Computed values

Crystal  Symmetry  System  Method  Remark  Result
RhAl2  P-62m  Pd substituting for Rh (site 1 of 2), 16.7% Pd  optB88-vdW  -  mean density of states in a window of roughly ±0.4 eV centred on E_F 0.280 states/eV per atom
ordered Sn0.125Ge0.875  R3, no. 146  point defect As_Ge (site 1 of 3), on 1 of 28 sublattice sites  DFT (LDA)  -  mean density of states in a window of roughly ±0.4 eV centred on E_F 0.256 states/eV per atom
Zr3InN2  P63/mmc, no. 194  point defect O_N, on 1 of 12 sublattice sites  DFT (r2SCAN)  -  mean density of states in a window of roughly ±0.4 eV centred on E_F 0.427 states/eV per atom
TaW2B4  Immm, no. 71  point defect H_i^0, periodic cell with 35 atoms  DFT (r2SCAN)  -  mean density of states in a window of roughly ±0.4 eV centred on E_F 0.305 states/eV per atom
Pd3Au4Cu  C2/m  -  HISS  doubtful: the average over energy may be far from the value at the Fermi level itself, and can even change the other way  mean density of states in a window of roughly ±0.4 eV centred on E_F 0.221 states/eV per atom
Ca2PtGe2  C2/m, no. 12  point defect Vac_Pt^0, periodic cell with 30 atoms  DFT (r2SCAN)  -  mean density of states in a window of roughly ±0.4 eV centred on E_F 0.399 states/eV per atom
Hf2ZrIrAu2Al3  Amm2  Ti substituting for Zr, 1 in 4  HISS  -  mean density of states in a window of roughly ±0.4 eV centred on E_F 0.368 states/eV per atom
Hf3RhCu2Al3  P31m, no. 157  point defect Zn_Al, on 1 of 9 sublattice sites  r²SCAN+SOC  -  mean density of states in a window of roughly ±0.4 eV centred on E_F 0.602 states/eV per atom
Fe13Si3  Pm-3m, no. 221  -  DFT (r2SCAN)  -  mean density of states in a window of roughly ±0.4 eV centred on E_F 0.690 states/eV per atom; degree of spin polarisation around E_F -44.33 %; maximum site-projected spin moment 2.864 Bohr magnetons
Sc2Pt9Zn  P4/mmm, no. 123  -  r²SCAN+SOC  -  mean density of states in a window of roughly ±0.4 eV centred on E_F 0.653 states/eV per atom
AgGa2Se4  I-4, no. 82  point defect Ge_Ga (site 1 of 2), on 1 of 10 sublattice sites  DFT (LDA)  -  mean density of states in a window of roughly ±0.4 eV centred on E_F 0.585 states/eV per atom
YRhAl4Ge2  R-3m, no. 166  point defect Co_Rh, on 1 of 4 sublattice sites  OFR2  -  mean density of states in a window of roughly ±0.4 eV centred on E_F 0.275 states/eV per atom
Sc3InO2  Pmmn, no. 59  point defect Sc_i^0, periodic cell with 24 atoms  MS-PBEl  -  mean density of states in a window of roughly ±0.4 eV centred on E_F 0.552 states/eV per atom
La4Pd3Ag  Pmm2, no. 25  point defect Co_Pd (site 1 of 3), on 1 of 12 sublattice sites  DFT (r2SCAN)  -  mean density of states in a window of roughly ±0.4 eV centred on E_F 0.804 states/eV per atom
Zr2IrCo3  R-3m, no. 166  point defect Vac_Ir^0, periodic cell with 24 atoms  DFT-PBEsol  -  mean density of states in a window of roughly ±0.4 eV centred on E_F 1.266 states/eV per atom
Ti2Pd2Au2InAl  P-4m2, no. 115  point defect Al_Pd^0, periodic cell with 32 atoms  DFT (r2SCAN)  -  mean density of states in a window of roughly ±0.4 eV centred on E_F 0.531 states/eV per atom
Sc3PtZn3Si2  P31m, no. 157  point defect Xe_i^0, periodic cell with 27 atoms  N12  doubtful  mean density of states in a window of roughly ±0.4 eV centred on E_F 0.392 states/eV per atom
rock-salt ScSe  Fm-3m  Na substituting for Sc, 1 in 16  DFT (r2SCAN)  -  mean density of states in a window of roughly ±0.4 eV centred on E_F 0.572 states/eV per atom
YCuAl  P-62m  -  DFT-PBEsol  -  mean density of states in a window of roughly ±0.4 eV centred on E_F 0.550 states/eV per atom
NiSb2O6  P42/mnm  -  DFT-PBEsol  -  mean density of states in a window of roughly ±0.4 eV centred on E_F 0.307 states/eV per atom; degree of spin polarisation around E_F -36.77 %; polycrystalline shear modulus in the Voigt-Reuss-Hill approximation 90.04 GPa; E_VRH 233.2 GPa; c11 234.5 GPa; c12 161.9 GPa
CaZn4Ge3  P4/mmm, no. 123  -  rMS-RPBEl  -  mean density of states in a window of roughly ±0.4 eV centred on E_F 0.200 states/eV per atom
LaAg4  Cmcm, no. 63  -  hybrid DFT (HSE06)  -  mean density of states in a window of roughly ±0.4 eV centred on E_F 0.455 states/eV per atom
Mo (molybdenum)  -  point defect Ag_Mo, on 1 of 32 sublattice sites  DFT-PBEsol  -  mean density of states in a window of roughly ±0.4 eV centred on E_F 0.673 states/eV per atom
LaPd6Si4  P-6m2  -  r²SCAN+SOC  -  mean density of states in a window of roughly ±0.4 eV centred on E_F 0.421 states/eV per atom